First-principles data

Formula & Symmetry & Case & Theory & Result \\
\hline
AlCa₂Cu & R3m & - & r2SCAN+rVV10 & closest Cu–Al contact distance 2.48 Å; closest Ca–Al contact distance 3.12 Å; closest Ca–Cu contact distance 3.12 Å \\
Sc3In & Pm-3m & (110) surface, ending in half a plane of ScIn over 2 Sc & r2SCAN & surface formation energy 1.43 J m⁻² \\